First-principles data

## C₅H₅BO₄ (P2₁/c, no. 14)
TM results
calculated band gap: 2.62 eV